Computed values

The band of the O-H stretch of OH bonded to Si (one mode per cell) at the reacting site after the step O-HfI3* + H2S → O-HfI2(SH)* + HI (earlier: HfI4 binds at O-H and loses I as HI) on (101) surface of α-cristobalite SiO2 with 4.9 Q³ silanols/nm² (1.6 nm² cell) was studied in GGA-PBEsol (remark: not checked against measurements; the product may have lower forms; rough, from few k-points), where its total in-plane IR intensity per cell (both components added) equals 440 km/mol. The band of the bend of SiH bonded to three Si (8 modes per cell) beside the reacting site before the step SnCl4(g) → SnCl3* + Cl* (at two bonded surface atoms (bare Si and bare Si)) on otherwise H-covered Si(110) (1.3 nm² cell) was studied in r2SCAN+rVV10 (remark: not checked against measurements), where its IR band intensity per simulation cell (electric field along the surface normal) equals 4.8 km/mol. The band of the twist of CH2 bonded to two C (mixed with the rock of CH3 bonded to C; bend of CH bonded to two C and Ru; one mode per cell) at the reacting site after the step N-H* + Ru(EtCp)(dmpd) → N-Ru(EtCp)* + Hdmpd (dmpd = 2,4-dimethylpentadienyl) on β-Si3N4(0001) surface terminated with 6.0 NH2 and 6.0 NH per nm² (1.5 nm² cell) was studied in GGA-PBEsol (remark: not checked against measurements; the product may have lower forms; rough, from few k-points), where its total in-plane IR intensity per cell (both components added) equals 3.7 km/mol.